Computed values

We ran r²SCAN on In₂Ga₂NAs₃ (R3m) and found that its atomic volume is 22.2 Å³/atom.
When Sr₂TiPbO₆ (Fm-3m) is calculated with r²SCAN, the lattice constant a is 8.140 angstrom, the calculated density is 6.482 g/cc and the mean nearest-neighbour (NN) spacing is 2.150 angstrom.
We ran DFT-LDA on niobium monophosphide (NbP) (I4₁md) and found that its calculated density is 6.697 g/cc, its mean nearest-neighbour (NN) spacing is 2.508 angstrom, its lattice constant a is 3.305 angstrom, its c-axis length is 11.25 angstrom and its average of the 6 shortest interatomic distances from the Nb site is 2.512 angstrom. In the lab, it shows a density of 6.54 g/cm³ (β, X-ray) and a = 3.34, c = 11.408 Å (β).
When plumbous bromide (PbBr₂) (P4₂/mnm) is calculated with r²SCAN, the directional harmonic mean hole mass ⟨1/mh*⟩⁻¹ is 0.953 m₀.
When Pd5Cu2 (C2/m) is calculated with PET-OMat-S (machine-learned potential), the atomic volume is 14.4 Å³/atom.
We ran WC on orthorhombic bismuth orthoniobate (+4.5% shear strain between [100] and [010]) and found that its directional harmonic mean hole mass ⟨1/mh*⟩⁻¹ is 2.323 m₀.
We ran r²SCAN on hcp hafnium metal (remark: without LO-TO splitting) and found that its highest-frequency Γ mode without LO–TO splitting is 90 cm-1.
When a sheet of MoS2 is calculated with PBE0@PBE, the calculated band gap is 2.99 eV.
We ran r2SCAN+D3(BJ) on WZrTe4 (Cm) (at 3 GPa) and found that its calculated band gap is 0.00 eV.
We ran DFT-LDA on a freestanding sheet of plumbous iodide (PbI₂) and found that its calculated band gap is 2.37 eV.
We ran GW (G0W0 from PBE) on wurtzite aluminium nitride (P6₃mc) and found that its calculated direct band gap is 5.602 eV. Experiment gives it a band gap of 6.3 eV (wurtzite, 298 K).
We ran GGA-PBEsol on Lu₂GaScO₆ (P-6m2) (remark: doubtful: it includes the strain energy of another functional's geometry) and found that its heat of formation is -3.14 eV per atom.